First-principles data

[SevenNet-l3i5 (machine-learned potential)] ordered ScGa0.5Al0.5O3 [#187], (0001)-plane biaxial strain: -2.4%: energy relative to the unstrained cell = 12.78 meV/atom, mean in-plane stress, positive in tension = -8.232 GPa
[MACE-MPA-0 (machine-learned potential)] ordered Ta2.5Nb2.5Si3 [#82], (001)-plane biaxial strain: +0.8%: energy relative to the unstrained cell = 2.623 meV/atom, mean in-plane stress, positive in tension = 3.246 GPa
[LDA] KRbSn2O3 [#166], (0001)-plane biaxial strain: -0.8%: energy relative to the unstrained cell = 1.196 meV/atom, mean in-plane stress, positive in tension = -0.941 GPa
[MACE-MPA-0+D3(BJ) (machine-learned potential)] InCuGa2O4 [#187], (10-10)-plane biaxial strain: -0.8%: energy relative to the unstrained cell = 1.555 meV/atom, mean in-plane stress, positive in tension = -2.618 GPa
[PET-MAD-S 1.6 (machine-learned potential)] Ta2NbN3 [#174], (10-10)-plane biaxial strain: -2%: energy relative to the unstrained cell = 17.02 meV/atom, mean in-plane stress, positive in tension = -11.89 GPa
[optB88-vdW] stannite-type AZTS, (110)-plane biaxial strain: -0.75%: energy relative to the unstrained cell = 0.719 meV/atom, mean in-plane stress, positive in tension = -0.656 GPa
[r²SCAN] ordered Sc0.5In0.5N [#156], (0001)-plane biaxial strain: +0.75%: energy relative to the unstrained cell = 1.019 meV/atom, mean in-plane stress, positive in tension = 1.520 GPa
[GFN1-xTB (tight binding)] V2TaTiC4 [P2/c], -0.75% biaxial strain in the (100) plane (remark: doubtful: it relaxed to a cell whose proportions differ from the given one's by over 8%): energy relative to the unstrained cell = 1.630 meV/atom, mean in-plane stress, positive in tension = -4.797 GPa
[SevenNet-0 (machine-learned potential)] Pd3Ni3GeSi2 [#174], -3% biaxial strain in (0001), no Poisson relaxation: energy relative to the unstrained cell = 30.28 meV/atom, mean in-plane stress, positive in tension = -13.32 GPa
[GFN1-xTB (tight binding)] hexagonal close-packed palladium, [1-100]–[0001] shear strain: +2.25%: energy relative to the unstrained cell = 0.510 meV/atom, shear stress = 0.452 GPa
[PBEsol] CsSnI2Br perovskite [#123], +2% [100] uniaxial strain (remark: doubtful): energy relative to the unstrained cell = 2.209 meV/atom
[PBE+D3] ordered In0.5Al0.5N [#156], (0001)-plane biaxial strain: -0.5%: energy relative to the unstrained cell = 0.745 meV/atom, mean in-plane stress, positive in tension = -1.586 GPa
[CHGNet 0.3.0 (machine-learned potential)] In6Se5S, sheet, -1% uniaxial strain along a shortest lattice vector: energy relative to the unstrained cell = 0.146 meV/atom, uniaxial stress, positive in tension = -0.159 N/m
[PET-OMAD-S+D3(BJ) (machine-learned potential)] PtSn2Nb2S10 [#8], [001]–[010] shear strain: +3%: energy relative to the unstrained cell = 2.112 meV/atom, shear stress = 1.112 GPa
[PBEsol] Cd3Se2Te [#156], [1-100]–[11-20] shear strain: +2.4%: energy relative to the unstrained cell = 0.833 meV/atom, shear stress = 0.388 GPa
[r²SCAN] rock-salt indium(III) antimonide, -1% [111] uniaxial strain: energy relative to the unstrained cell = -0.001 meV/atom, uniaxial stress, positive in tension = -0.119 GPa